Calculated properties

HSE06 gives a Ga dangling bond with N_3 back-bonding and an added O, near the SiO2/Al0.25Ga0.75N interface on the polar faces (0.6 Å into the Al0.25Ga0.75N from interface 1, the metal face, (0001), of Al0.25Ga0.75N against SiO2) (remark: one site in one model; the passivant also bonds to other atoms; this method missed its lab check) an isotropic 17O hyperfine parameter at the most spin-polarized atom in charge state 0 of -31.6 MHz.